Crystal; Space group; Theory; Remark; Result
LiCu3S2; Pn-3m; r²SCAN; -; formation energy ΔEcp relative to the most competing phases 72 meV per atom
Zr14O3N13; Pm; GGA-PBEsol; -; formation energy ΔEcp relative to the most competing phases 67 meV per atom
LaWB4; Pbam; r²SCAN; with spin-orbit coupling; formation energy ΔEcp relative to the most competing phases 41 meV per atom
AuScO2; P6_3/mmc; r²SCAN; with spin-orbit coupling; formation energy ΔEcp relative to the most competing phases 31 meV per atom
Zn2Be4SeS5; Cm; r2SCAN+rVV10; -; formation energy ΔEcp relative to the most competing phases 37 meV per atom
Si39BC39As; P1; r²SCAN; -; formation energy ΔEcp relative to the most competing phases 33 meV per atom
K2TlIn9Ga6O24; C2/m; r²SCAN; -; formation energy ΔEcp relative to the most competing phases 45 meV per atom
Cs7Ca2H11; I4/mmm; r2SCAN+rVV10; -; formation energy ΔEcp relative to the most competing phases 6 meV per atom
ThMnCu4; F-43m; r²SCAN; -; "formation energy ΔEcp relative to the most competing phases 41 meV per atom; DOS(EF) 0.53 per eV per atom"
CuPd(HCO3)(NO3)3; P2_1; r2SCAN+U+rVV10; -; formation energy ΔEcp relative to the most competing phases 43 meV per atom
NaTi3Ru2IrAlBi; I-4m2; GGA-PBEsol; -; "formation energy ΔEcp relative to the most competing phases 81 meV per atom; DOS(EF) 0.48 per eV per atom"
Co4Ni4PtAl; Cmmm; r²SCAN; -; formation energy ΔEcp relative to the most competing phases 42 meV per atom
Ag16Cd7Mn2Sn7Te24S6I2; Cm; r2SCAN+rVV10; -; "formation energy ΔEcp relative to the most competing phases 75 meV per atom; E_coh per atom 2.96 eV atom⁻¹"
Mg13TeS12; C2/m; r²SCAN; -; formation energy ΔEcp relative to the most competing phases 31 meV per atom
Lu2Os2O7; Fd-3m; r²SCAN; -; formation energy ΔEcp relative to the most competing phases 40 meV per atom
Sc2Zr5GeSe14; P-1; r²SCAN; -; formation energy ΔEcp relative to the most competing phases 30 meV per atom
HfVO3; R-3; r2SCAN+U; -; formation energy ΔEcp relative to the most competing phases 61 meV per atom
RbHfAsSe; P2_1/m; r²SCAN; -; formation energy ΔEcp relative to the most competing phases 48 meV per atom
gamma-cuprous iodide; F-43m; r2SCAN+rVV10; with spin-orbit coupling; formation energy ΔEcp relative to the most competing phases 34 meV per atom
Ti9C6Sb2; C2/m; r²SCAN; -; "formation energy ΔEcp relative to the most competing phases -4 meV per atom; DOS(EF) 0.43 per eV per atom"
BaTi3O7; C2/m; r²SCAN; -; formation energy ΔEcp relative to the most competing phases 30 meV per atom
Li2As7Te12; Cm; r²SCAN; -; "formation energy ΔEcp relative to the most competing phases 48 meV per atom; DOS(EF) 0.31 per eV per atom"
Ag20Bi3RuF32; I-4; r²SCAN; with spin-orbit coupling; formation energy ΔEcp relative to the most competing phases 31 meV per atom
Ho2Cu3ScO6; P6_3/mcm; r²SCAN; -; formation energy ΔEcp relative to the most competing phases 33 meV per atom
Pb8Ti15MoO40; Cm; r2SCANh; with spin-orbit coupling; formation energy ΔEcp relative to the most competing phases 65 meV per atom
Si5O4N4; Pmc2_1; r²SCAN; -; formation energy ΔEcp relative to the most competing phases 5 meV per atom
Nb3WIr2Pt6; Pmm2; GGA-PBEsol; -; "formation energy ΔEcp relative to the most competing phases 32 meV per atom; DOS(EF) 0.54 per eV per atom"
Ba2Os2Cu4As3P2; I4/mmm; r²SCAN; -; "formation energy ΔEcp relative to the most competing phases 44 meV per atom; DOS(EF) 0.47 per eV per atom"
K3Pd8Hg; R3m; r²SCAN; -; "formation energy ΔEcp relative to the most competing phases 47 meV per atom; DOS(EF) 0.71 per eV per atom"
Sc2Co5NiB; I4mm; r²SCAN; -; "formation energy ΔEcp relative to the most competing phases 87 meV per atom; DOS(EF) 0.61 per eV per atom"
LiHgAl3Si3O12; P-1; r²SCAN; -; formation energy ΔEcp relative to the most competing phases 47 meV per atom
MgZnAs2; P2_1/c; r2SCAN+rVV10; -; formation energy ΔEcp relative to the most competing phases 81 meV per atom